DFT results

PBEsol gives V₁₁Se₁₆(110) surface (P1̄, no. 2) an E_vac − E_F of 4.8 eV.

HSE06 gives YAsTe (Pnma, no. 62) a calculated E_g of 0.6 eV.

r2SCAN+rVV10 predicts that UNF₃ (R3̄c, no. 167) has a mass per unit volume of 8.64 g/cm^3, an E_hull (compound itself excluded from the hull) of 394 meV/atom and a cohesive energy E_c of 5.56 eV/atom.

r2SCAN predicts that UScC2 (R-3m) has a formation energy from the elements of -0.5 eV/atom.